DFT (PBEsol) run on L11 NiCu, +3% uniaxial deformation along [0001], cell otherwise fixed finished: net magnetic moment μ = 0.07 μ_B/atom
PET-MAD-S 1.6 (machine-learned potential) run on ScYN2 (P3m1, No. 156) finished: lowest ω_opt(Γ) (< 0 if imaginary) = 87.04 cm^-1
DFT (PBEsol) run on ReSeTe, sheet, fixed WSeTe cell finished: lowest ω_opt(Γ) (< 0 if imaginary) = 98.50 cm^-1
DFT (PBEsol) run on ScInYGaN4 (P2/m), -1.6% uniaxial strain along [100] (remark: doubtful: the gap is so narrow that the bands may be inverted) finished: electron effective mass m* = 0.07 mₑ